Computed values

Task: estimate the TASK result for a Ga dangling bond (backed by two As and one O) with Mg in place of the Ga near the interface of Al2O3 on Ga-terminated GaAs(001) (0.7 Å into the GaAs from interface 1, the upper cation-terminated (001) face of GaAs against Al2O3) (remark: one site in one model; one charge is only metastable; the defect moves or rebonds away from this site; the same calculation in HSE06 missed its lab check).
Answer: transition level above valence band of GaAs (+2/+1) -0.13 eV, transition level above valence band of GaAs (+2/0) -0.38 eV and transition level above valence band of GaAs (+1/0) -0.64 eV

Task: estimate the TASK result for interstitial H near the interface of pseudomorphic Al0.25Ga0.75As on GaAs(001) (5.6 Å into the Al0.25Ga0.75As from interface 1, bonded to 1 As + 1 Ga at charge +1, bonded to 1 Al at charge -1) (remark: one site in one model; the same calculation in HSE06 missed its lab check).
Answer: transition level above valence band of GaAs (+1/-1) 0.63 eV